{"formula": "B2 nickel monoaluminide", "sg": "Pm-3m", "case": "P = 1.5 GPa", "xc": "WC", "density of states N(E) averaged over approximately EF ± 0.2 eV [states/eV per atom]": 0.411, "average Fermi velocity [10⁵ m/s]": 7.024}